Computed values

Formula & Case & Functional & DOS near EF (about ±0.4 eV) [states/eV per atom] \\
\hline
CsCl-type RuSi & Pb_Ru, 1/16 substitution & r2SCAN+SOC & 0.299 \\